DFT results

[rSCAN] Cu2InGaS4 [No. 82]: theoretical smallest direct gap = 0.620 eV